Computed values

HSE06 run on thallous chlorate (R3m) finished: atomic volume = 19.2 Å³/atom
PBE run on Mg2Ag (Pnma) finished: atomic volume = 19.9 Å³/atom
r²SCAN run on ScNiAl5Si3 (R3m) finished: atomic volume = 18.3 Å³/atom
r²SCAN run on 1T-tantalum carbosulfide finished: atomic volume = 16.6 Å³/atom